- Na4CdGe2Se6 (C2): r²SCAN conduction-band effective mass at 10° from [101] 0.53 mₑ, electron m* (∥ b) 0.57 mₑ, conduction-band effective mass at 4° from [10−1] 4.3 mₑ
- SrScSi4N7 (P63mc): r²SCAN effective mass of electrons in the (001) plane 1.1 mₑ, electron effective mass along [001] 1.4 mₑ
- Na3Y2PuSe6 (C2/m): r2SCAN+rVV10 electron effective mass me* along the a direction 8.1 mₑ, electron m* (∥ b) 19 mₑ
- magnesium germanium phosphide (P-4m2): r²SCAN effective mass of electrons in the (001) plane 0.19 mₑ, electron effective mass along [001] 0.24 mₑ
- Nd2Cu(SO4)2(TeO3)2 (P-1): r²SCAN me* (12° from a*) 41 mₑ
- Nd3Ti3O8Se2 (P21/m): r2SCAN+U electron m* (∥ b) 1.4 mₑ, electron effective mass along a direction 11° from the reciprocal axis c* 3.1 mₑ, conduction-band effective mass at 11° from the a axis 8.2 mₑ
- Rb4Ce3BiS8 (R-3m): r2SCAN+rVV10 effective mass of electrons in the (001) plane 8.3 mₑ, electron effective mass along [001] 30 mₑ
- KAg2YCl6 (R3): r2SCAN+rVV10 effective mass of electrons in the (001) plane 0.46 mₑ, electron effective mass along [001] 0.45 mₑ